Calculated properties

HfSi3O8 [C2], neutral O vacancy (site 2 of 4), 24-atom cell, from the pure elements | DFT-PBE (remark: doubtful: it includes the strain energy of another functional's geometry) | defect formation enthalpy ΔH_f: 5.11 eV
Ba3MgNb2O9 [P-3m1], neutral O vacancy (next to 1 Mg and 1 Nb), 30-atom cell, from the pure elements | DFT (LDA) (remark: doubtful: it includes the strain energy of another functional's geometry) | defect formation enthalpy ΔH_f: 6.82 eV
rhombohedral LiF2H [R-3m], neutral fluorine monovacancy, -2% biaxial epitaxial strain on (0001) (ordered-phase indexing), 32-atom simulation cell, elemental phases as reference | SevenNet-0+D3(BJ) (machine-learned potential) | defect formation enthalpy ΔH_f: 6.05 eV
Hf2CSn MAX phase [P6_3/mmc], neutral carbon monovacancy, pure-element reservoirs, 32-atom supercell | DFT-PBE (remark: doubtful) | defect formation enthalpy ΔH_f: 3.24 eV
Ga3PAsSb [P3m1], neutral Cu interstitial, 24-atom cell, from the pure elements | PBE+D3 (remark: doubtful: it includes the strain energy of another functional's geometry) | defect formation enthalpy ΔH_f: 1.76 eV
cubic In6PtGe2O9 [Fm-3m], neutral germanium-on-indium antisite, pure-element reservoirs, 36-atom supercell | DFT-PBE | defect formation enthalpy ΔH_f: 1.31 eV
BiSbTe3, neutral tellurium-on-bismuth antisite in a sheet, pure-element reservoirs, 20-atom supercell | DFT (LDA) | defect formation enthalpy ΔH_f: 1.11 eV
Se [P3121], neutral Se vacancy, 27-atom cell, from the pure elements | SevenNet-l3i5+D3(BJ) (machine-learned potential) | defect formation enthalpy ΔH_f: 0.87 eV
rhombohedral Sc3InAlN5 [R3m], neutral aluminum-on-scandium antisite (site 3 of 3), pure-element reservoirs, 30-atom supercell | PW91 (remark: doubtful: it includes the strain energy of another functional's geometry) | defect formation enthalpy ΔH_f: 2.15 eV
cubic Cs2AgYF6 [Fm-3m], neutral yttrium-on-silver antisite, pure-element reservoirs, 40-atom supercell | DFT (LDA) | defect formation enthalpy ΔH_f: -2.27 eV
monoclinic AuSn4 [C2/c], neutral hydrogen interstitial, pure-element reservoirs, 30-atom supercell | DFT-PBE (remark: doubtful: it includes the strain energy of another functional's geometry) | defect formation enthalpy ΔH_f: 0.86 eV
orthorhombic InAlP2 [Pmc2_1], neutral aluminum-on-indium antisite, pure-element reservoirs, 32-atom supercell | DFT-PBEsol | defect formation enthalpy ΔH_f: -0.68 eV